Computed values

According to PBEsol on HSE06 geometries, the C_{O}–Zn_{Al} pair in alpha-Al2O3 (charge -1, spin 1, about C1 symmetry) (remark: such values missed their lab check; not corrected for spin contamination) has a DSS of 17395 MHz and an absolute value of the rhombic ZFS parameter E (spin-spin part) of 178 MHz.
At the HSE06 on r²SCAN geometries level, an H atom (of a hydroxyl; nearest O at 0.973 and 2.35 Å; its O has Zn at 1.99 Å (which has 4 O), In at 2.24 Å (4 O), In at 2.44 Å (6 O)) at interstitial H (charge -1; as a hydroxyl; nearest metals Zn at 2.4 Å, In at 2.7 Å, In at 2.8 Å, In at 2.8 Å and Ga at 3.4 Å) in amorphous mixed oxide of indium, gallium and zinc in the atomic proportions 4:2:3 (remark: such values missed their lab check, which had only other elements; a learned potential made the glass; it may ionize in a larger cell; metals trap two of the electrons, and in HSE06 such forms are almost never as stable as charge +1; includes a lasting rearrangement of the glass) shows a C_Q(²H) of 0.281 MHz and an EFG asymmetry parameter η of 0.03.
At the r²SCAN molecular dynamics level, one impact of a neutral 50 eV Ar atom on p(2×2) buckled-dimer model of the bare Si0.5Ge0.5(100) surface (incident along the normal, aimed at a point 0.1 Å from the highest atom, which is Ge, on a line that passes 0.09 Å from Ge at the top and 1.84 Å from Ge 1.7 Å below the top, slab at 0 K, depths below the host's highest atom, negative above it) (remark: one trajectory, not a mean) shows an Ek(projectile) at t = 0.8 fs of 49.99 eV, an Ek(projectile) at t = 5 fs of 49.87 eV, an Ek(projectile) at t = 9.2 fs of 49.09 eV, an Ek(projectile) at t = 13.5 fs of 45.45 eV, an Ek(projectile) at t = 18.2 fs of 21.21 eV and an Ek(projectile) at t = 19.3 fs of 10.46 eV.
According to r²SCAN, a Ga atom (bonded to 4 O; 3.71 Å from the defect) at an O vacancy (charge 0; the missing O was bonded to 2 In and 2 Zn; nearest metals Zn at 1.4 Å, In at 1.8 Å, Zn at 2.3 Å, In at 3.1 Å and Zn at 3.2 Å) in amorphous In-Ga-Zn oxide (In:Ga:Zn = 1:3:2) (remark: such values missed their lab check; a learned potential made the glass) has a C_Q (e²qQ/h) of ⁷¹Ga of 5.7 MHz and an EFG asymmetry parameter η of 0.67.
According to PBEsol on HSE06 geometries, the In_{Hf}–Nb_{Hf} pair in monoclinic HfO2 (No. 14) (charge -1, spin 1/2, about C1 symmetry, nucleus: Nb with 7 O at 1.94 to 2.27 Å, part of the defect and with the most spin) (remark: transition-metal guests' couplings missed their lab check; the orbital term is left out, and may be large) has a dipolar ⁹³Nb hyperfine coupling T (A∥ = A_iso + 2T) of 99.4 MHz.
According to binary-encounter-Bethe (BEB) theory on G0W0 levels//ωB97X-D3(BJ), gaseous HfCl3(NEtMe) (name: trichloro(ethylmethylamido)hafnium) (remark: not checked against measurements) has a peak total electron-impact ionisation cross-section of 25.2 Å² and an electron impact energy at maximum σ_ion of 71 eV.
According to HSE06 ΔSCF on r²SCAN geometries, an O atom (neighbours Ga at 1.88 Å (which has 6 O), In at 2.20 Å (5 O), In at 2.25 Å (6 O), In at 2.26 Å (6 O); 2.52 Å from the defect) at interstitial H (charge -1; as H on metal; nearest metals In at 1.8 Å, In at 1.9 Å, In at 3.0 Å, In at 3.1 Å and In at 3.1 Å) in a-In-Ga-O (cation ratio In:Ga = 3:1) (remark: not checked against measurements; a learned potential made the glass; usually not the lowest form at this charge; without the cell's charged background, about 0.2 eV higher per unit of positive charge) has a ΔBE(O 1s) relative to the O mean in the defect-free film of -0.47 eV.
At the r²SCAN with HSE06 band edges level, C_{Se} in cubic MgZn3Se4 (No. 215) (an ordered alloy) shows a no-phonon line energy for hole trapping by the defect in charge state -2 of 1.95 eV, a relaxation energy E_rel (hole capture, initial charge -2) of 0.44 eV, a mean phonon energy of the q → q + 1 hole-capture transition with q = -2 of 39 meV, a lower bound on the electron–phonon coupling strength (Huang–Rhys S) for hole capture at defect charge -2 of 11.2, a classical activation energy for non-radiative capture of a hole by the defect with charge -2 of 1.32 eV and an emission linewidth at 300 K for hole capture by the -2 charge state of 0.38 eV.
At the PBE0-D3(BJ)//ωB97X-D3(BJ) level, the gas-phase ligand exchange GaH2(C2H5) + SiH4 → GaH3 + SiH3CH2CH3 (remark: not checked against measurements) shows a H(TS) − H(separated reactants) at 298 K on the singlet (S = 0) surface of 95.3 kJ/mol.
At the r²SCAN with HSE06 band edges level, O on Sb's site in Al8SbAs7 (F-43m) (an ordered alloy, in the growth that favours it most, with chemical potentials relative to the elements of -5.51 eV for O and -0.54 eV for Sb) (remark: not checked against measurements) shows an energy of formation for net charge +1 with the electron chemical potential at the VBM of 1.47 eV and an energy of formation for net charge -1 with the electron chemical potential at the VBM of 3.92 eV.
According to RPBE//r²SCAN+rVV10, the ligand transfer F* + AlCl2(CH3) → Cl* + AlFCl(CH3), which hands Cl to a top Sn atom (originally bonded to 5 O and 1 F) on surface-fluorinated rutile-type SnO2(110) with an areal F density of 9.3 nm⁻² (1.29 nm² cell) (remark: not checked against measurements; sensitive to the slab's thickness) has an adsorption energy of the unreacted molecule (negative = exothermic) of -0.13 eV, a ΔE_rxn (separated reactants → adsorbed products, before desorption) of -0.32 eV and an energy of reaction from isolated reactants to desorbed products, with the surface in its most stable structure found of -0.31 eV.
According to DD-PBE0 on HSE06 geometries, Sc_{Hf} in HfZrO4 (No. 7) (polar orthorhombic phase, Hf and Zr in alternate (001) planes, charge 0, spin 1/2, about C1 symmetry, nucleus: O with 2 Hf at 2.03 to 2.22 Å and 1 Zr at 2.16 Å, 2.58 Å from the atom with the most spin) (remark: a lower, rearranged state exists) has a ¹⁷O hyperfine coupling (Axx + Ayy + Azz)/3 of -13.5 MHz, a ¹⁷O anisotropic HFCC A_aniso (A∥ = A_iso + 2A_aniso) of -15.9 MHz, a ¹⁷O CQ of 2.00 MHz and an integrated spin magnetization in the atom's Voronoi volume of 0.093 electrons.
According to RPBE at r²SCAN's lattice, the Mg_{In}–Si_{In} pair in c-In2O3 (charge 0, C1 symmetry, local vibrational mode: the 2nd highest of 6 found about its light atoms, mainly a stretch of O-Si) (remark: its lab check passed, but had no case like this; the structure may be metastable in r2SCAN; further local modes may be missing) has a wave number within the harmonic approximation of 733 1/cm.
According to HSE06, interstitial H near the interface of HfO2 on GaN(0001) (4.6 Å into the amorphous HfO2 from interface 2, the N face, (000-1), of GaN against HfO2, bonded to 1 O at charge +1, bonded to 3 Hf at charge -1) (remark: one site in one model; one charge is only metastable; the H stays a proton, with its electrons on the stack's own atoms; this method missed its lab check; includes rebonding) has a vertical charge transition level above the GaN VBM (charge 0 → +1) of 2.31 eV, a reorganization energy in the final charge state, q = 0 → +1 of 1.69 eV and a mass-weighted atomic displacement on charge capture or emission, ΔQ (+1/0) of 13.2 amu^½ Å.
At the r²SCAN level, an O atom (bonded to 2 In and 1 Ga; 2.81 Å from the defect) at an O vacancy holding two H (charge +2; as one H on metal and a hydroxyl; the missing O was bonded to 2 Ga and 1 Zn; nearest metals Ga at 1.8 Å, Zn at 1.9 Å, Ga at 2.8 Å, Ga at 3.2 Å and In at 3.5 Å) in amorphous In-Ga-Zn oxide (In:Ga:Zn = 10:1:1) (remark: not checked against measurements; a learned potential made the glass; without the cell's charged background, about 0.2 eV higher per unit of positive charge; with the core hole its sign may differ) shows an O 1s binding energy shift in the initial-state approximation, relative to the O mean in the pristine film of 0.15 eV and an initial-state contribution to the O 1s binding energy shift, referenced to the same atom with no defect present of 0.17 eV.
According to r²SCAN + harmonic transition-state theory, a threefold-coordinated Si atom with one dangling bond and three O neighbours, near the interface between SiO2 and Si(001) (3.1 Å into the amorphous SiO2 from interface 1, total charge 0, reaction: Si• + H2O → Si-OH + H) (remark: one path at one site in one model; the bonds that change differ from those named; the released atom ends up bonded, not free; only H's modes are counted; no tunnelling; not checked against measurements) has a factor by which the reverse reaction is faster with hydrogen than with deuterium at 125 °C of 3.4 and a factor by which the reverse reaction is faster with hydrogen than with deuterium at 400 °C of 2.1.
According to r²SCAN ΔSCF on r²SCAN+rVV10 geometries, a Br atom (in Br2Ti; bonded to Ti, and to W of the surface; one of 2 alike) of reacted TiBr4 (split into Br2Ti (on W) and 2 × Br (on W)) on clean (110) surface of tungsten (coverage 0.88 per nm²) (remark: not checked against measurements; other products may be lower) has a Br 3d5/2 binding energy shift relative to Br bonded to Ti in gas-phase TiBr4 (work function of the adsorbate-free surface added) of -1.81 eV, a Br 3d5/2 BE shift, initial-state part (adsorbate-free surface WF added, reference: Br bonded to Ti in gas-phase TiBr4) of 0.36 eV and a Br 3d5/2 BE shift due to final-state effects, referenced to Br bound to Ti in TiBr4 vapor (WF of the adsorbate-free surface added to the BE) of -2.17 eV.
According to r²SCAN+rVV10, the etch step *AsH2 + *AsH → *As + AsH3(g) (AsH3 forming from AsH2 and a neighbouring AsH; once the site has reacted with 3 HBr) on adsorbate-free In0.5Ga0.5As(110) (1.46 nm² cell) (remark: not checked against measurements; a better way to the gas may need less; a higher saddle may lie on the way; the alloy is an ordered stand-in; the initial surface may have a lower form) has an overall barrier height (greatest energy of any state above any preceding one, desorption steps included) of 1.87 eV.
At the ωB97M-V/SMD//B3LYP-D4 level, the aqueous reaction H2O + Ge(OH)(GeH3)2(OGeH3) → GeH3(OH) + Ge(OH)2(GeH3)2 (undissociated molecules at 1 mol/L in pure water, no explicit solvent) (remark: checked against only a few measurements) shows a ΔrG(25 °C) of -5.1 kJ/mol and a reaction electronic energy of 11.5 kJ/mol.
According to r²SCAN+rVV10, one H atom on free-standing 1H-MoS2 monolayer doped with one O on an upper-face S site (remark: r2SCAN+rVV10 missed the one such barrier measured; the atom probably desorbs more easily than it passes) has a translocation barrier from the upper-side landing site of 1.55 eV and an Eb (from below, from the landing site) of 1.01 eV.
At the transition-state theory on r²SCAN+rVV10 level, an isolated Ti adatom on Mo(110) under 1.5% biaxial tensile strain (remark: not checked against measurements) shows a single-path hopping rate in the most favourable direction at 25 °C of 1.7e+06 s⁻¹, a single-path hopping rate in the most favourable direction at 100 °C of 3e+07 s⁻¹, a single-path hopping rate in the most favourable direction at 250 °C of 8.1e+08 s⁻¹ and a single-path hopping rate in the most favourable direction at 400 °C of 5e+09 s⁻¹.
At the PBEsol on HSE06 geometries level, Mg on B's site next to Mg on B's site in BN (F-43m) (charge -1, spin 1/2, about C2v symmetry, nucleus: N with 4 B at 1.54 to 1.58 Å, 2.37 Å from the atom with the most spin, mean of 4 alike) shows a ¹⁴N Fermi contact hyperfine constant of 2.46 MHz, a ¹⁴N anisotropic hyperfine constant b (A∥ = a + 2b) of 2.08 MHz, a ¹⁴N quadrupole coupling constant e²qQ/h of 0.42 MHz and an integrated spin magnetization in the atom's Voronoi volume of 0.032 electrons.
At the r²SCAN level, an O atom (bonded to 1 In and 3 Zn; 3.01 Å from the defect) at interstitial H (charge +1; as a hydroxyl; nearest metals Zn at 2.2 Å, Zn at 2.4 Å, Zn at 2.6 Å, Zn at 2.7 Å and In at 2.8 Å) in amorphous In-Zn oxide (In:Zn = 1:5) (remark: such values missed their lab check; a learned potential made the glass) shows a ¹⁷O C_Q of -1.53 MHz and an EFG asymmetry parameter η of 0.72.
At the HSE06 level, Cu_Ga near the a-Al2O3/a-InGa3Zn2O8 interface (0.4 Å into the amorphous InGa3Zn2O8 from interface 1, at a site bonded to 4 O) (remark: one site in one model; its depth differs with its charge) shows a net spin magnetic moment in charge state +2 of 2 μ_B, a d_min of the Cu atom (bond to O, q = +2) of 1.917 Å, an IAO partial charge on Cu (charge state +2) of 1.29 e and a largest local magnetic moment by Hirshfeld analysis, on Cu, charge state +2 of 0.72 μ_B.